gas-phase dissociative electron attachment e⁻ + InMe2(dmae) → InMe(dmae) + CH3⁻, dmae: 2-dimethylaminoethoxo | B2GP-PLYP-D3(BJ)//ωB97X-D3(BJ) (remark: not checked against measurements) | 0 K thermochemical threshold energy 2.76 eV
gas-phase H2O⁺ formation via e⁻ + GaH2(OH2) → GaH2 + H2O⁺ + 2e⁻ | ωB97M-V//ωB97X-D3(BJ) (remark: not checked against measurements) | 0 K thermochemical threshold energy 12.85 eV
the gas-phase dissociative electron attachment e⁻ + SiMe2(NEtMe) → SiMe(NEtMe) + CH3⁻ | CCSD(T)//ωB97X-D3(BJ) (remark: not checked against measurements) | 0 K thermochemical threshold energy 1.93 eV
the gas-phase dissociative electron attachment e⁻ + Nb(NtBu)Cl → NbCl + NtBu⁻ | B2GP-PLYP-D3(BJ)//ωB97X-D3(BJ) (remark: not checked against measurements) | 0 K thermochemical threshold energy 5.58 eV
reaction CaS(g) + e⁻ → Ca⁺(g) + S⁻(g) + e⁻ | CCSD(T)//ωB97X-D3(BJ) (remark: not checked against measurements) | 0 K thermochemical threshold energy 7.26 eV
gas-phase ion-pair formation e⁻ + MgH(tBu) → Mg(tBu)⁺ + H⁻ + e⁻ | ωB97M-V//ωB97X-D3(BJ) (remark: not checked against measurements) | 0 K thermochemical threshold energy 8.35 eV
gas-phase dissociative ionization e⁻ + IrCp(CO)(NCMe) → IrCp(NCMe) + CO⁺ + 2 e⁻, NCMe: acetonitrile | PBE0-D3(BJ)//ωB97X-D3(BJ) (remark: not checked against measurements) | 0 K thermochemical threshold energy 16.92 eV
dissociative ionization of gaseous SiFBrI2 into SiFBrI + I⁺ + 2 e⁻ by electron impact | CCSD(T)//ωB97X-D3(BJ) (remark: not checked against measurements) | 0 K thermochemical threshold energy 13.26 eV
the gas-phase ion-pair formation e⁻ + AsCl2(SMe) → AsCl2⁺ + SMe⁻ + e⁻ | ωB97M-V//ωB97X-D3(BJ) (remark: not checked against measurements) | 0 K thermochemical threshold energy 9.27 eV
gas-phase dissociative ionization e⁻ + BMe3(NMe3) → BMe2(NMe3)⁺ + CH3 + 2 e⁻ | B2GP-PLYP-D3(BJ)//ωB97X-D3(BJ) (remark: not checked against measurements) | 0 K thermochemical threshold energy 8.08 eV
gas-phase dissociative electron attachment e⁻ + Cu(allyl)2 → Cu(allyl) + allyl⁻ | PBE0-D3(BJ)//ωB97X-D3(BJ) (remark: not checked against measurements) | 0 K thermochemical threshold energy 1.09 eV
gas-phase electron–InCl2(NiPr2) collision process yielding the InCl(NiPr2)⁺ fragment ion, a neutral Cl atom and 2 free electrons | PBE0-D3(BJ)//ωB97X-D3(BJ) (remark: not checked against measurements) | 0 K thermochemical threshold energy 10.37 eV
gas-phase ion-pair process e + InO2 → InO⁺ + O⁻ + e with the cation as an ion–neutral complex | CCSD(T)//ωB97X-D3(BJ) (remark: not checked against measurements) | 0 K thermochemical threshold energy 9.89 eV
the gas-phase ion-pair formation e⁻ + SeOF3 → SeOF2⁺ + F⁻ + e⁻ | ωB97M-V//ωB97X-D3(BJ) (remark: not checked against measurements) | 0 K thermochemical threshold energy 9.29 eV
gas-phase NO⁺ formation via e⁻ + Co(CO)2(NO) → Co(CO)2 + NO⁺ + 2e⁻ | r²SCAN-D4//ωB97X-D3(BJ) (remark: not checked against measurements; the double hybrid and the other functionals disagree) | 0 K thermochemical threshold energy 12.03 eV
H⁻ + Se(SH)⁺ ion-pair channel of gas-phase SeH(SH) under electron impact | r²SCAN-D4//ωB97X-D3(BJ) (remark: not checked against measurements; a ground state's spin is unsure) | 0 K thermochemical threshold energy 11.10 eV
gas-phase dissociative electron attachment e⁻ + Ir(C5Me5)(CO) → Ir(CO)⁻ + C5Me5 | r²SCAN-D4//ωB97X-D3(BJ) (remark: not checked against measurements; a ground state's spin is unsure) | 0 K thermochemical threshold energy 2.05 eV
gas-phase dissociative ionization e⁻ + Ta(O)Me → TaO⁺ + CH3 + 2 e⁻ | ωB97M-V//ωB97X-D3(BJ) (remark: not checked against measurements; spin-contaminated) | 0 K thermochemical threshold energy 10.68 eV
gas-phase dissociative ionization e⁻ + GeMe3(SMe) → GeMe3 + SMe⁺ + 2 e⁻ | r²SCAN-D4//ωB97X-D3(BJ) (remark: not checked against measurements) | 0 K thermochemical threshold energy 12.31 eV
gas-phase dissociative electron attachment e⁻ + ZnMe2(OMe2) → ZnMe(OMe2) + CH3⁻ | ωB97M-V//ωB97X-D3(BJ) (remark: not checked against measurements) | 0 K thermochemical threshold energy 3.19 eV
gas-phase dissociative electron attachment e⁻ + SiH(vinyl) → Si(vinyl)⁻ + H | ωB97M-V//ωB97X-D3(BJ) (remark: not checked against measurements) | 0 K thermochemical threshold energy 2.27 eV
gas-phase dissociative ionization e⁻ + Pt(acac)2 → Pt(acac) + acac⁺ (rearranged) + 2 e⁻, acac: acetylacetonato | r²SCAN-D4//ωB97X-D3(BJ) (remark: not checked against measurements) | 0 K thermochemical threshold energy 13.46 eV
gas-phase negative-ion formation process SrO + e⁻ → O⁻ + Sr | ωB97M-V//ωB97X-D3(BJ) (remark: not checked against measurements) | 0 K thermochemical threshold energy 2.54 eV
the gas-phase dissociative ionization e⁻ + SnBrI3 → SnI3 + Br⁺ + 2 e⁻ | CCSD(T)//ωB97X-D3(BJ) (remark: not checked against measurements) | 0 K thermochemical threshold energy 14.54 eV